CsCl-type PdZn | r2SCAN | formation enthalpy: -0.58 eV atom⁻¹